Simulation summary

When the elementary step BH₂OC(CF₃)(CHC(CF₃)(O))* → BH₂* + hfac* over Rh(211) (hfac: hexafluoroacetylacetonate) is calculated with RPBE//rev-vdW-DF2 (remark: a lower, chelated state may have been missed), the energy barrier for the surface reaction from the adsorbed initial state is 0.93 eV.
When the reaction Ru(Me-amd)2(CO)2* → Ru(Me-amd)(CO)2* + Me-amd* on Ru(0001) precovered with 5.0 H per nm² (1.59 nm² cell, Me-amd: N,N'-dimethylacetamidinate) is calculated with optB88-vdW//rev-vdW-DF2 (remark: the same calculation in rev-vdW-DF2 missed its lab check on clean surfaces' barriers; the search may have missed a lower arrangement of the layer), the energy barrier for the surface reaction from the adsorbed initial state is 0.37 eV and the transition-state energy relative to the gas-phase reactant is -4.05 eV.
We ran r2SCAN+rVV10//rev-vdW-DF2 on the reaction Ir(C2H4)2(acac)* → Ir(C2H4)(acac)* + C2H4* on Ir(211) precovered with 2.2 Si per nm² (1.82 nm² cell, acac: acetylacetonate) (remark: the same calculation in rev-vdW-DF2 missed its lab check on clean surfaces' barriers; an adsorbed state may be short-lived; only an estimate, as no saddle converged) and found that its energy barrier for the surface reaction from the adsorbed initial state is 0.67 eV.